Calculated properties

[MS0] tetragonal NaBa2O6I (I4/mmm), substitutional fluorine impurity at the oxygen site (F_O), 1 in 18 (remark: doubtful: it includes the strain energy of another functional's geometry): substitution energy = -0.46 eV
[r2SCAN] monoclinic CaSeO3 (P21/c), substitutional indium impurity at the selenium site (In_Se), 1 in 8: substitution energy = 1.39 eV
[SevenNet-l3i5 (machine-learned potential)] Ba3SrNb2O9 (P-3m1), Mg substituting for Nb, 1 in 4: substitution energy = 7.20 eV
[r2SCAN] TiCo2Al5 (I4/mmm), Ru substituting for Co, 1 in 8: substitution energy = -0.20 eV
[LAK] tetragonal Rb2TeBr6 (I4/m), substitutional iodine impurity at the bromine site (I_Br) (1-fold site), 1 in 24 (remark: doubtful: it includes the strain energy of another functional's geometry): substitution energy = 0.47 eV
[PBEsol+D3] BaO2 (Cmce), S substituting for O (site 1 of 2), 1 in 16 (remark: doubtful: it includes the strain energy of another functional's geometry): substitution energy = 0.60 eV
[HSE06+D3(BJ)] N5S5Cl (C2/c), P substituting for N (site 1 of 3), 1 in 20 (remark: doubtful: it includes the strain energy of another functional's geometry): substitution energy = 0.16 eV
[r2SCAN] orthorhombic SrRhAuGa2 (Cmme), substitutional palladium impurity at the rhodium site (Pd_Rh), 1 in 6 (remark: doubtful): substitution energy = -0.05 eV
[r2SCAN] CsBe2I5 (C2), Te substituting for I (site 1 of 3), 1 in 20: substitution energy = 1.90 eV
[rVV10] 2H-TaS2 (P63/mmc), Te substituting for S, 1 in 16 (remark: doubtful: the cells may differ in a second way, such as a distortion that only some of them made, so their differences needn't come from the stated change): substitution energy = 1.42 eV
[r2SCAN] hexagonal Ti2Nb3Ge3 (P63/mcm), substitutional zirconium impurity at the titanium site (Zr_Ti), 1 in 8: substitution energy = 0.53 eV
[r2SCAN] tetragonal Ta2Nb2Mn (I4/mmm), substitutional scandium impurity at the tantalum site (Sc_Ta), 1 in 10: substitution energy = 0.82 eV
[SOGGA] trigonal Ca3Pd9B2Ge (P-3), substitutional scandium impurity at the calcium site (Sc_Ca) (12-fold site), 1 in 9 (remark: doubtful: it includes the strain energy of another functional's geometry): substitution energy = -0.94 eV
[HSE06] Nb3Te (Pm-3n), S substituting for Te, 1 in 16: substitution energy = 0.72 eV
[MACE-MPA-0 (machine-learned potential)] triclinic LaAu10Ag2 (P-1), substitutional cadmium impurity at the gold site (Cd_Au) (site 5 of 6), 1 in 20: substitution energy = -0.30 eV
[PBEsol] orthorhombic Ga3N2P (Imm2), substitutional tellurium impurity at the phosphorus site (Te_P), 1 in 5: substitution energy = 2.12 eV
[HSE06+D3(BJ)] 2H-MoSe2 (P63/mmc), substitutional zirconium impurity at the molybdenum site (Zr_Mo), 1 in 8 (remark: doubtful: it includes the strain energy of another functional's geometry): substitution energy = -0.41 eV
[r2SCAN] delta-AuSn (P63/mmc), substitutional sodium impurity at the tin site (Na_Sn), 1 in 16 (remark: doubtful): substitution energy = -0.44 eV
[r2SCAN] VNb2TaC4 (R-3m), N substituting for C (next to 3 Nb and 3 Ta), 1 in 16: substitution energy = -0.96 eV
[HSE06] cubic IrRh3 (Pm-3m), substitutional cobalt impurity at the rhodium site (Co_Rh), 1 in 24 (remark: doubtful): substitution energy = -0.45 eV
[r2SCAN] tetragonal Hf3TaMn4 (P4/mmm), substitutional niobium impurity at the tantalum site (Nb_Ta), 1 in 4: substitution energy = 0.24 eV
[MS1] trigonal Hf4S4SeTe3 (P3m1), substitutional niobium impurity at the hafnium site (Nb_Hf) (next to 3 S and 3 Se), 1 in 12 (remark: doubtful: it includes the strain energy of another functional's geometry): substitution energy = 2.40 eV
[r2SCAN] trigonal Ge6SSe3Te2 (P3m1), substitutional phosphorus impurity at the tellurium site (P_Te) (site 2 of 2), 1 in 6: substitution energy = 0.46 eV
[rev-vdW-DF2] tetragonal SrNbIr (P4/nmm), substitutional tungsten impurity at the niobium site (W_Nb), 1 in 8 (remark: doubtful: it includes the strain energy of another functional's geometry): substitution energy = 0.83 eV